According to PBE0-D3(BJ) on r2SCAN+rVV10 geometries, the reaction Si-O + HCl → Si-Cl + H-O of one molecule with one Si-O bond in Si36O75H6 model of amorphous SiO2 with a 1:6 OH-to-Si ratio (at one 1.64 Å bond picked for a low transition state, with the attacked Si bonded to 4 O, and the leaving O to 2 Si at an angle of 125° to the bond) (remark: the glass is a bond-switching model) has a computed supercell bandgap at the Γ point prior to insertion of the molecule of 8.32 eV, a computed Γ-point electronic gap of the cell in the initial state (molecule in place, not yet reacted) of 8.15 eV and a computed E_g(Γ) of the product cell of 8.05 eV. According to PBE0-D3(BJ) on r2SCAN+rVV10 geometries, the reaction Si-O + HCl → Si-Cl + H-O of one molecule with one Si-O bond in amorphous silicon oxycarbide with 9% C and no H (modelled as Si42C10O64) (at one 1.7 Å bond picked for a low transition state, with the attacked Si bonded to 3 O and 1 C, and the leaving O to 2 Si at an angle of 125° to the bond) (remark: the glass is a bond-switching model) has a computed supercell bandgap at the Γ point prior to insertion of the molecule of 7.16 eV, a computed Γ-point electronic gap of the cell in the initial state (molecule in place, not yet reacted) of 7.21 eV, a computed gamma-point energy gap of the simulation cell at the TS geometry of 6.59 eV and a computed E_g(Γ) of the product cell of 7.42 eV.